orthorhombic MgRb2ClBr3 (Immm); HSE06; CBM effective mass: 0.36 mₑ
H8N2ClF (F-43m); vdW-DF3-opt2; CBM effective mass: 0.44 mₑ
Mg2Ge2PSbAs2 (C2); r2SCAN; CBM effective mass: 0.13 mₑ
rhombohedral CsICl6 (R-3m); r2SCAN (remark: doubtful); CBM effective mass: 0.88 mₑ